{"compound": "AlLaOSe2", "space_group": "P4/nmm, no. 129", "method": "PBE0", "computed band gap [eV]": 2.94}